DFT results

crystal; space group; functional; calculated minimum direct energy gap [eV]
C₆H₈FNTe₂; P4₁; HSEsol; 2.604
CdZn3S3Se; P3m1; HSE06@PBE; 1.718